Simulation summary

HSE06 on r²SCAN+rVV10 geometries predicts that a free-standing (110) film of 8 cation layers cut from monoclinic (P21/c) HfO2 (with 3 × (O replaced by NH) on each face per 38 Å² cell) (remark: this method missed its lab check; sensitive to the arrangement of H; the k-mesh can miss a band edge) has an ionisation energy from the bulk band edge (mean of both faces) of 5.99 eV.
r²SCAN+rVV10 gives a free-standing (201) film of 5 cation layers cut from antipolar orthorhombic (Pbca) Hf0.5Zr0.5O2 (indexed on a 10.0 × 5.2 × 5.1 Å cell, Hf and Zr in alternate planes, bare) (remark: not checked against measurements; it may have no barrier to the lower form; only metastable; the k-mesh can miss a band edge) an ionisation energy on the higher-vacuum-level side of 6.31 eV, an IE (lower-E<sub>vac</sub> face) of 5.98 eV, an electron affinity (E<sub>vac</sub> − E<sub>C</sub>), higher-E<sub>vac</sub> face of 2.58 eV, an electron affinity of the surface with the lower vacuum level of 2.24 eV and a calculated band gap E<sub>g</sub> (counting any surface states) of 3.74 eV.
one-shot HSE06 on r²SCAN+rVV10 orbitals and geometries predicts that a freestanding (110)-oriented ZrO<sub>2</sub> thin film 7 cation layers thick, cut from the ferroelectric orthorhombic Pca2_1 phase (polar axis: c, adsorbates: none) (remark: this method missed its lab check; the k-mesh can miss a band edge) has an ionisation potential from the bulk valence band maximum at the higher-vacuum-level face of 7.00 eV and an ionisation potential from the bulk valence band maximum at the lower-vacuum-level face of 6.85 eV.